{"formula": "monoclinic libethenite (copper hydroxyphosphate)", "case": "temp. 300 K", "xc": "r2SCAN", "a-axis κ_ph within one 100 nm crystallite [W/mK]": 1.0, "phonon thermal conductivity in the b direction inside one 100 nm grain [W/mK]": 0.89, "intragranular κ_lat along the c axis (grain size 100 nm) [W/mK]": 1.1}
{"formula": "CsMgCl3 (cesium magnesium chloride)", "sg": "P6_3/mmc", "case": "temp. 300 K", "xc": "r²SCAN+rVV10", "a-axis κ_ph within one 100 nm crystallite [W/mK]": 0.55, "phonon thermal conductivity in the b direction inside one 100 nm grain [W/mK]": 0.55, "intragranular κ_lat along the c axis (grain size 100 nm) [W/mK]": 3.8}